According to r²SCAN, substitutional S on the As site at the Al-core 90° Shockley partial in cubic AlAs (F-43m) (Burgers vector 1/6⟨112⟩, line along ⟨110⟩, glide plane (111), core structure: glide set, with the double-period reconstruction, one defect per 16.1 Å of line) has a distance between S and its closest neighboring atom at the core, charge +1 of 2.40 Å, a Löwdin charge on S at the dislocation core in charge state +1 of -0.23 e, a distance from the dislocation core center to the most stable site, q = +1 of 4.7 Å and an excess Voronoi volume of its most stable site in the clean dislocation core, for charge state +1 of -2.7 %.